First-principles data

tetragonal BaCdAsF (space group P4/nmm), valence-band holes; r2SCAN + SOC; Seebeck coefficient at room temperature and a carrier concentration of 1e+18 cm⁻³: 497 μV/K; Seebeck coefficient at room temperature and a carrier concentration of 1e+19 cm⁻³: 302 μV/K; Seebeck coefficient at room temperature and a carrier concentration of 1e+20 cm⁻³: 130 μV/K; Seebeck coefficient at room temperature and a carrier concentration of 1e+21 cm⁻³: 47 μV/K
orthorhombic Hf₂ZrN₄ (space group Cmcm); r²SCAN; specific heat at constant volume at 298 K: 0.262 J g⁻¹ K⁻¹
tetragonal SrCaGa₂N₂ (space group P4mm); r²SCAN; √⟨u²⟩ per Cartesian component for Sr at 0 K: 0.038 angstrom; √⟨u²⟩ per Cartesian component for Ca at 0 K: 0.050 angstrom; √⟨u²⟩ per Cartesian component for Ga at 0 K: 0.048 angstrom; √⟨u²⟩ per Cartesian component for N at 0 K: 0.060 angstrom
orthorhombic cesium peroxide (space group Immm); r2SCAN+rVV10; average phonon frequency of the Cs atoms: 73 cm^-1; average phonon frequency of the O atoms: 306 cm^-1
CaZnO2 (space group Pnma), holes; r2SCAN + SOC; Seebeck coefficient at room temperature and a carrier concentration of 1e+18 cm⁻³: 694 μV/K; Seebeck coefficient at room temperature and a carrier concentration of 1e+19 cm⁻³: 496 μV/K; Seebeck coefficient at room temperature and a carrier concentration of 1e+20 cm⁻³: 301 μV/K; Seebeck coefficient at room temperature and a carrier concentration of 1e+21 cm⁻³: 124 μV/K
monoclinic hafnium tetrachloride (space group P2/c); r2SCAN+rVV10; closest Hf–Cl contact distance: 2.31 angstrom
hexagonal Rb₂ThF₆ (space group P-62m); r²SCAN; largest linear electro-optic coefficient: 1.12 pm/V; maximum n³r: 3.79 pm/V; largest electro-optic n³r normalised to the permittivity along the field: 0.64 pm/V
alpha-germanium nitride, at 600 K; r²SCAN; frequency below which phonons contribute 50% of κL: 76 cm^-1; frequency below which phonons contribute 90% of κL: 209 cm^-1
tetragonal BaNb₄O₆ (space group P4/mmm), Ba 3d core-level photoemission, reference: barium, in space group 229; r²SCAN; EB referred to the Fermi level: 780.58 eV; core-level binding energy shift: 0.08 eV; initial-state contribution to the core-level shift: -1.32 eV; relaxation contribution to the binding energy shift: 1.40 eV
triclinic MgGaAlTeSe₃ (space group P1), at 600 K; r2SCAN+rVV10; frequency below which phonons contribute 50% of κL: 37 cm^-1; frequency below which phonons contribute 90% of κL: 84 cm^-1
rhombohedral Ba₂TeSe (space group R-3m), electron transport; HSE06 + SOC; Seebeck coefficient at 600 K and a carrier concentration of 1e+18 cm⁻³: -580 μV/K; Seebeck coefficient at 600 K and a carrier concentration of 1e+19 cm⁻³: -382 μV/K; Seebeck coefficient at 600 K and a carrier concentration of 1e+20 cm⁻³: -194 μV/K; Seebeck coefficient at 600 K and a carrier concentration of 1e+21 cm⁻³: -60 μV/K
shandite-type Pd₃Tl₂S₂; r²SCAN; ħω_ph at 50% of cumulative ρ(77 K): 7.4 meV
tetragonal Ca₂Sb (space group I4/mmm), at 600 K; r2SCAN+rVV10; lattice thermal conductivity: 1.9 W/(m K); kL (no isotope scattering): 1.9 W/(m K); lattice thermal conductivity at a grain size of 100 nm: 1.5 W/(m K); lattice component of thermal diffusivity: 1.4 mm²/s; heat capacity at constant volume (Cv): 1.32 MJ/(m³ K); anharmonic linewidth/frequency (heat-capacity-weighted, %): 3.8
tetragonal Sr₂Cr₂OSe₂F₂ (space group I4/mmm); r²SCAN (remark: has imaginary modes); minimum phonon frequency (negative if imaginary): -43 cm^-1
trigonal AgRuTeO₆ (space group P-31c), at 600 K; r²SCAN; 50% thermal conductivity accumulation frequency at 100 nm grain size: 65 cm^-1; 90% thermal conductivity accumulation frequency at 100 nm grain size: 284 cm^-1
chalcopyrite cadmium germanium phosphide (space group I-42d), at 600 K; r²SCAN; frequency below which phonons contribute 50% of κL: 38 cm^-1; frequency below which phonons contribute 90% of κL: 97 cm^-1